Computed values

DFT (LDA) predicts that intermetallic HfPdAuIn [#44] has a density of states within about 0.4 eV of the Fermi level of 0.426 states/eV per atom. r²SCAN+rVV10 predicts that intermetallic TiCo4Pt [#216] (remark: doubtful: it includes the strain energy of another functional's geometry) has an energy of formation of -0.31 eV/atom.